Computed values

* low-density amorphous InGaZnO₄ (4.75 g/cm³), Zn atom (bonded to 4 O; 3.85 Å from the defect) at an O vacancy holding one H (charge -1; as H on metal; the missing O was bonded to 2 In and 1 Ga; nearest metals Ga at 1.6 Å, In at 2.3 Å, Ga at 3.3 Å, In at 3.6 Å and In at 3.7 Å): DFT-r2SCAN (remark: such values missed their lab check; a learned potential made the glass; metals trap two of the electrons, and in HSE06 such forms are almost never as stable as charge +1) zinc-67 quadrupolar coupling C_Q -15.9 MHz, asymmetry parameter of the nuclear quadrupole interaction 0.02